How well do first-principles methods describe ThAl3 (P63/mmc)?

### Band gap
| source | value | notes |
|---|---|---|
| r2SCAN+SOC | 0.00 eV | calculated |
| LDA | 0.00 eV | calculated |
| r2SCAN+rVV10 | 0.00 eV | calculated |
| PBEsol | 0.00 eV | calculated |
| r²SCAN | 0.00 eV | calculated |
| lab | 0 eV | a metal, no gap |

### Lattice constant a
| source | value | notes |
|---|---|---|
| r²SCAN | 6.542 Å | calculated |
| lab | 6.49 Å | - |
| lab | 6.499 Å | hexagonal, X-ray diffraction |
| lab | 6.5 Å | Ni3Sn type |

### Lattice constant c
| source | value | notes |
|---|---|---|
| r²SCAN | 4.578 Å | calculated |
| lab | 4.626 Å | hexagonal, X-ray diffraction |
| lab | 4.62 Å | - |
| lab | 4.61 Å | hexagonal |

### Formation energy
| source | value | notes |
|---|---|---|
| r²SCAN | -0.429 eV/atom | calculated |
| r2SCAN+SOC | -0.439 eV/atom | calculated |
| MACE-MPA-0 (machine-learned potential) | -0.416 eV/atom | calculated |
| PBEsol | -0.387 eV/atom | calculated |
| r2SCAN+rVV10 | -0.419 eV/atom | calculated |
| LDA | -0.391 eV/atom | calculated |
| lab | -26.7 kcal/mol, or -0.289 eV/atom | formation enthalpy, 298 K |

### Density
| source | value | notes |
|---|---|---|
| r²SCAN | 6.12 g/cm³ | calculated |
| r2SCAN+rVV10 | 6.17 g/cm³ | calculated |
| PBEsol | 6.26 g/cm³ | calculated |
| lab | 6.14 g/cm³ | hexagonal, powder, experimental density; X-ray density is identical |
| lab | 6.141 g/cm³ | X-ray density |